{"compound": "BaAuPb3", "space_group": "P4/nmm", "method": "r2SCAN meta-GGA", "formation enthalpy [eV per atom]": -0.45}
{"compound": "TaMoSe4", "space_group": "P-6m2", "method": "r2SCAN meta-GGA", "formation enthalpy [eV per atom]": -0.83}
{"compound": "ScZrTcPt", "space_group": "F-43m", "method": "r2SCAN meta-GGA", "formation enthalpy [eV per atom]": -0.83}
{"compound": "YbNiIn4", "space_group": "Cmcm", "method": "r2SCAN meta-GGA", "formation enthalpy [eV per atom]": -0.40}
{"compound": "CaThSe2", "space_group": "I4_1/amd", "method": "r2SCAN meta-GGA", "formation enthalpy [eV per atom]": -1.93}
{"compound": "PbS", "space_group": "Cmcm", "method": "rev-vdW-DF2", "formation enthalpy [eV per atom]": -0.56, "experiment": "PbS (Fm-3m): formation enthalpy = -100 kJ/mol (298 K)"}
{"compound": "hexagonal manganese telluride", "method": "r2SCAN+rVV10", "formation enthalpy [eV per atom]": -0.56, "experiment": "formation enthalpy = -26.2 kcal/mol (298 K, vaporisation measurements)"}
{"compound": "Cu3In2Al", "space_group": "P6/mmm", "method": "DFT (PBEsol)", "formation enthalpy [eV per atom]": -0.03}
{"compound": "Re4MnC2", "space_group": "P-3m1", "method": "r2SCAN meta-GGA", "formation enthalpy [eV per atom]": 0.07}
{"compound": "titanium monosulfide", "space_group": "P6_3/mmc", "method": "r2SCAN meta-GGA", "formation enthalpy [eV per atom]": -1.59, "experiment": "formation enthalpy = -282.1 kJ/mol (298.15 K)"}
{"compound": "Mg2NiZn3", "space_group": "P6_3/mmc", "method": "r2SCAN meta-GGA", "formation enthalpy [eV per atom]": -0.23}
{"compound": "FrBaP", "space_group": "R-3m", "method": "r2SCAN+rVV10", "formation enthalpy [eV per atom]": -0.81}
{"compound": "BiNbS2", "space_group": "R3m", "method": "DFT (PBEsol)", "formation enthalpy [eV per atom]": -0.86}
{"compound": "TlAcTe2", "space_group": "P6_3/mmc", "method": "r2SCAN+rVV10", "formation enthalpy [eV per atom]": -1.31}
{"compound": "Rb2CdIn4As", "space_group": "P4/nmm", "method": "DFT (PBEsol)", "formation enthalpy [eV per atom]": -0.20}
{"compound": "Ni2Cu2Al", "space_group": "I4/mmm", "method": "r2SCAN meta-GGA", "formation enthalpy [eV per atom]": -0.26}